{"compound": "a-HfO2 with an OH site density of 6.7 sites/nm²", "system": "reaction [C3H7O]* + Hf(NMe2)4 → NMe2* + [C3H7O]Hf(NMe2)3 (Hf(NMe2)4 = tetrakis(dimethylamido)hafnium) at a full inhibitor layer of isopropanol (bound by iPrOH + OH* → C3H7O* + H2O; 5.0 per nm²), surface cell area 1.19 nm²", "method": "optB88-vdW//r2SCAN+rVV10", "remark": "not checked against measurements; one patch of a glass that a learned potential made", "reaction energy to the adsorbed products, relative to the separated reactants [eV]": -0.32}